When oxygen vacancy (V_O) close to the interface between amorphous Hf0.5Zr0.5O2 and amorphous SiO2 (0.8 Å into the amorphous SiO2 from interface 1, total charge +1, reaction: H in the O vacancy → the vacancy + H on a nearby anion) is calculated with HSE06 + transition-state theory with a kT/h prefactor (remark: one path at one site in one model; not checked against measurements), the log10 of the zero-point-corrected forward rate per second (at 125 °C) is 0.3, the log10 of the zero-point-corrected forward rate per second (at 400 °C) is 5.7, the log10 of the zero-point-corrected reverse rate per second (at 125 °C) is -7.8 and the log10 of the zero-point-corrected reverse rate per second (at 400 °C) is 0.9.
When interstitial O near the Al2O3/Al0.25Ga0.75N(0001) interface (5.4 Å into the Al0.25Ga0.75N from interface 2, the N face, (000-1), of Al0.25Ga0.75N against Al2O3, bonded to 2 Al + 2 Ga at charge +2, bonded to 2 Al + 1 N at charge 0) is calculated with r²SCAN (remark: one site in one model; includes a wider rearrangement of the stack; the defect moves or rebonds away from this site; the same calculation in HSE06 missed its lab check), the transition level above valence band of Al0.25Ga0.75N (+2/0) is 0.87 eV.
When a Zn atom (neighbours O at 1.83, 1.88 and 1.94 Å; nearest metal Zn at 2.87 Å) in amorphous Ga-Zn oxide (Ga:Zn = 1:2) (defect-free, quenched sample 4) is calculated with r2SCAN ΔSCF (remark: not checked against measurements; a learned potential made the glass), the core-level Zn 2p binding-energy shift (relative to its element's mean in the defect-free film) is 0.34 eV.
We ran HSE06 on substitutional Be on the Ga site paired with substitutional Be on the Ga site (Be_Ga–Be_Ga) in monoclinic gallium(III) oxide (charge -1, spin 1/2, on the Ga site with 4 O at a mean 1.84 Å and the Ga site with 4 O at a mean 1.84 Å, about Cs symmetry, nucleus: Ga with 6 O at 1.92 to 2.12 Å, 2.12 Å from the atom with the most spin) (remark: the isotropic part lacks core polarization) and found that its principal ⁶⁹Ga hyperfine value (smallest in size) is -44.8 MHz, its principal ⁶⁹Ga hyperfine value (middle in size) is -45.5 MHz and its principal ⁶⁹Ga hyperfine value (largest in size) is -48.1 MHz.